r²SCAN+rVV10 run on C14H9Cl2N (P-1) finished: electron effective mass at 16° from [10−1] = 6.4 m_0, electron effective mass at 14° from the normal to the ac plane = 19 m_0, electron effective mass at 15° from [101] = 21 m_0
r²SCAN+rVV10 run on F6HIr (C2/m) finished: effective electron mass at 4° to the a direction = 14 m_0, effective electron mass at 4° to the ab-plane normal = 28 m_0, m_e* along b = 36 m_0
r²SCAN+U run on YCrF7 (P21/c) finished: electron effective mass along a = 13 m_0, m_e* along b = 28 m_0
r²SCAN+U run on FeMg2O6Te (P1) finished: electron effective mass at 7° from [011] = 0.42 m_0, electron effective mass at 15° from [11−1] = 0.45 m_0, effective mass of electrons at an angle of 22° to the normal of the (100) plane = 0.47 m_0
r²SCAN+U run on FeO6WZn2 (P21/c) finished: effective mass of electrons at an angle of 15° to the normal of the (100) plane = 1.3 m_0, effective electron mass at 15° to the c direction = 1.5 m_0, m_e* along b = 3.5 m_0
DFT-r2SCAN run on AsMg3N (P4/mbm) finished: in-plane (ab) electron effective mass = 0.40 m_0, electron effective mass along c = 0.25 m_0
DFT-r2SCAN run on BaRhTaO6 (P312) finished: in-plane (ab) electron effective mass = 6.6 m_0
r²SCAN+rVV10 run on C19H16BrP (P21) finished: m_e* along b = 0.85 m_0, effective electron mass at 4° to the ab-plane normal = 3.8 m_0, effective electron mass at 4° to the a direction = 20 m_0
DFT-r2SCAN run on BaO4Y2 (Pnma) finished: m_e* along b = 0.40 m_0, electron effective mass along c = 0.92 m_0, electron effective mass along a = 1.2 m_0
r²SCAN+rVV10 run on CsGdTe3Zn (Cmcm) finished: electron effective mass along a = 1.2 m_0, electron effective mass along c = 3.2 m_0, m_e* along b = 27 m_0
r²SCAN+rVV10 run on Br3FPdTl2 (Amm2) finished: m_e* along b = 0.34 m_0, electron effective mass along c = 1.1 m_0, electron effective mass along a = 4.5 m_0
r²SCAN+U run on Ni2O6PaY (P21/c) finished: m_e* along b = 8.4 m_0, effective mass of electrons at an angle of 12° to the normal of the (100) plane = 14 m_0, effective electron mass at 12° to the c direction = 23 m_0
r²SCAN+rVV10 run on Br2Cl2Pu (Cmmm) finished: electron effective mass along c = 2.5 m_0, m_e* along b = 4.9 m_0, electron effective mass along a = 8.8 m_0
DFT-r2SCAN run on Bi2O6Ra3 (I4/mmm) finished: in-plane (ab) electron effective mass = 0.43 m_0, electron effective mass along c = 5.6 m_0
r²SCAN+rVV10 run on TbTmS2Br2 (Pmm2) finished: electron effective mass along a = 0.50 m_0, electron effective mass along c = 0.93 m_0, m_e* along b = 1.6 m_0
r²SCAN+rVV10 run on C9H13ClN2O5 (P-1) finished: effective electron mass at 9° to the a direction = 8.1 m_0, electron effective mass at 10° from the normal to the ac plane = 21 m_0